Simulation summary

the rhombohedral Zr₂InN(112̄0) surface in R3̄m (thickness t = 4.9 Å) was studied in r2SCAN meta-GGA, where its surface energy equals 1.6 J/m².
Within PET-OMat-S (machine-learned potential), the tetragonal Cr₃Rh₄(100) surface in I4/mmm (thickness t = 3.9 Å) is found to have a surface energy of 2.4 J/m².